Computed values

Pt2CdZn (space group P4/mmm)
functional: r²SCAN
total magnetic moment per atom: 0.00 μB per atom